Simulation summary

TaTiMn (Imma)
functional: PET-OMat-S (machine-learned potential)
G$_{H}$: 92.95 GPa
VRH Young's modulus: 242.1 GPa
Poisson's ratio (Voigt–Reuss–Hill average): 0.302
aggregate compressional wave velocity V$_{P}$: 5.599 km s⁻¹
shear sound speed (polycrystalline): 2.980 km s⁻¹
Debye temperature Θ$_{D}$ from the average sound velocity: 401.9 K

TiNi$_{2}$Pb (Fm$\bar{3}$m)
functional: MACE-MPA-0 (machine-learned potential)
lowest ω$_{opt}$(Γ) (< 0 if imaginary): 91.74 cm-1